Calculated properties

[r2SCAN+rVV10] Pd5 Se2 Sn1 (I4/mmm): CIELAB a* − b* = 1.6
[r²SCAN] Sc5 Si6 (Cmmm): CIELAB a* − b* = -4.0
[r2SCAN+rVV10] In1 Pt7 Sb2 (I4/mmm): CIELAB a* − b* = -3.9
[r²SCAN] Hf2 Se1 (Pnnm): CIELAB a* − b* = -2.0
[r2SCAN+rVV10] Ag1 Y4 Zn3 (R-3m): CIELAB a* − b* = -1.1
[r²SCAN] Al1 Mg4 Sc3 (Immm): CIELAB a* − b* = -8.5
[r²SCAN] Bi2 Ca1 Rh1 (P4/nmm): CIELAB a* − b* = -18.6
[r2SCAN+rVV10] Sn3 Ti5 (P63/mcm): CIELAB a* − b* = -10.6
[r2SCAN+rVV10] Bi4 Hg3 Sb2 (P-1): CIELAB a* − b* = -0.6
[r²SCAN] Ga5 Mn2 (P4/mbm): CIELAB a* − b* = -6.6
[GGA-PBEsol] Al4 Sc1 V2 (I4/mmm), wavelength: 633, thickness: 10: CIELAB a* − b* = -16.1
[r²SCAN] Bi1 Ge2 La4 (I-42d): CIELAB a* − b* = 2.1